Calculated properties

When trigonal Ga₆Ta₁₀C (space group P3̄1m) is calculated with r2SCAN, the average interband ε₂ between 800 and 2500 nm is 32.